DFT results

a-InGaZnO4 obtained at a quenching rate of 270 K ps⁻¹, Zn atom (bonded to 4 O; 3.25 Å from the defect) at interstitial H (charge -1; as H on metal; nearest metals Zn at 1.6 Å, In at 1.9 Å, Zn at 2.9 Å, In at 3.1 Å and Ga at 3.2 Å) by r²SCAN (remark: such values missed their lab check; a learned potential made the glass; usually not the lowest form at this charge) → ⁶⁷Zn quadrupolar coupling constant C_Q 32.7 MHz, asymmetry ηQ of the quadrupole coupling tensor 0.49
gallium zinc oxide (amorphous, 1 Ga per 5 Zn), Zn atom (bonded to 4 O; 3.75 Å from the defect) at interstitial H (charge -1; as a hydroxyl; nearest metals Zn at 2.4 Å, Zn at 2.4 Å, Zn at 2.6 Å, Zn at 2.6 Å and Zn at 3.3 Å) by r²SCAN (remark: such values missed their lab check; a learned potential made the glass; it may ionize in a larger cell; metals trap two of the electrons, and in HSE06 such forms are almost never as stable as charge +1; includes a lasting rearrangement of the glass) → ⁶⁷Zn quadrupolar coupling constant C_Q 17.8 MHz, asymmetry ηQ of the quadrupole coupling tensor 0.83
amorphous In-Ga-Zn oxide (In:Ga:Zn = 1:1:4), Zn atom (bonded to 4 O; 3.50 Å from the defect) at interstitial H (charge -1; as H on metal; nearest metals In at 1.8 Å, Ga at 2.4 Å, Zn at 2.6 Å, Zn at 2.7 Å and Ga at 3.3 Å) by LAK on r2SCAN geometries (remark: such values missed their lab check; a learned potential made the glass; usually not the lowest form at this charge) → ⁶⁷Zn quadrupolar coupling constant C_Q -17.8 MHz
amorphous In-Ga-Zn-O (In:Ga:Zn = 4:1:1), Zn atom (bonded to 4 O; 3.07 Å from the defect) at an O vacancy holding one H (charge -1; as H on metal; the missing O was bonded to 3 In and 1 Zn; nearest metals Ga at 1.7 Å, In at 1.7 Å, In at 2.5 Å, In at 2.9 Å and Zn at 3.2 Å) by LAK on r2SCAN geometries (remark: such values missed their lab check; a learned potential made the glass; metals trap two of the electrons, and in HSE06 such forms are almost never as stable as charge +1) → ⁶⁷Zn quadrupolar coupling constant C_Q -13.8 MHz
amorphous In-Ga-Zn-O (In:Ga:Zn = 2:2:1), Zn atom (bonded to 4 O at 1.87 to 2.12 Å), melt-quench model no. 7, without defects by r²SCAN (remark: such values missed their lab check; a learned potential made the glass) → ⁶⁷Zn quadrupolar coupling constant C_Q 27.9 MHz, asymmetry ηQ of the quadrupole coupling tensor 0.74
amorphous In-Ga-Zn-O (In:Ga:Zn = 2:1:1), Zn atom (bonded to 4 O; 3.47 Å from the defect) at an O vacancy holding one H (charge +1; as H on metal; the missing O was bonded to 3 In and 1 Zn; nearest metals In at 1.9 Å, In at 2.2 Å, In at 2.3 Å, Ga at 3.5 Å and Zn at 3.5 Å) by LAK on r2SCAN geometries (remark: such values missed their lab check; a learned potential made the glass; includes a lasting rearrangement of the glass) → ⁶⁷Zn quadrupolar coupling constant C_Q 26.7 MHz
amorphous In-Ga-Zn-O (In:Ga:Zn = 4:2:3), Zn atom (bonded to 4 O; 3.47 Å from the defect) at an O vacancy holding one H (charge -1; as H on metal; the missing O was bonded to 2 In and 1 Ga; nearest metals In at 1.9 Å, In at 2.1 Å, Ga at 2.9 Å, In at 3.1 Å and Ga at 3.2 Å) by LAK on r2SCAN geometries (remark: such values missed their lab check; a learned potential made the glass; it may ionize in a larger cell; metals trap two of the electrons, and in HSE06 such forms are almost never as stable as charge +1; includes a lasting rearrangement of the glass) → ⁶⁷Zn quadrupolar coupling constant C_Q -17.0 MHz
amorphous In-Ga-Zn-O (In:Ga:Zn = 1:1:2), Zn atom (bonded to 4 O; 3.79 Å from the defect) at interstitial H (charge +1; as a hydroxyl; nearest metals Zn at 2.6 Å, In at 2.6 Å, In at 2.8 Å, Zn at 2.8 Å and Ga at 3.0 Å) by HSE06 on r2SCAN geometries (remark: such values missed their lab check; a learned potential made the glass) → ⁶⁷Zn quadrupolar coupling constant C_Q -10.1 MHz
indium zinc oxide (amorphous, 1 In per 3 Zn), Zn atom (bonded to 4 O; 3.40 Å from the defect) (the higher in coupling of 2 such) at an O vacancy (charge 0; the missing O was bonded to 1 In and 3 Zn; nearest metals Zn at 1.6 Å, Zn at 1.8 Å, In at 1.9 Å, Zn at 3.1 Å and Zn at 3.2 Å) by LAK on r2SCAN geometries (remark: such values missed their lab check; a learned potential made the glass; it may ionize in a larger cell; the sign means little, as η is near 1) → ⁶⁷Zn quadrupolar coupling constant C_Q 17.1 MHz
amorphous In-Ga-Zn oxide (In:Ga:Zn = 3:1:1), Zn atom (bonded to 4 O at 1.94 to 2.11 Å), defect-free, quenched sample 4 by r2SCAN with semicore states (remark: such values missed their lab check; a learned potential made the glass) → ⁶⁷Zn quadrupolar coupling constant C_Q 21.9 MHz
amorphous In-Ga-Zn-O (In:Ga:Zn = 3:1:2), Zn atom (bonded to 4 O; 3.85 Å from the defect) at an O vacancy holding one H (charge +1; as H on metal; the missing O was bonded to 3 In and 1 Zn; nearest metals Zn at 1.7 Å, In at 2.2 Å, In at 2.5 Å, In at 2.6 Å and In at 3.4 Å) by LAK on r2SCAN geometries (remark: such values missed their lab check; a learned potential made the glass; includes a lasting rearrangement of the glass) → ⁶⁷Zn quadrupolar coupling constant C_Q -33.7 MHz
amorphous In-Zn oxide (In:Zn = 1:1), Zn atom (bonded to 4 O at 1.93 to 2.08 Å), defect-free, quenched sample 2 by r²SCAN (remark: such values missed their lab check; a learned potential made the glass) → ⁶⁷Zn quadrupolar coupling constant C_Q -16.0 MHz, asymmetry ηQ of the quadrupole coupling tensor 0.34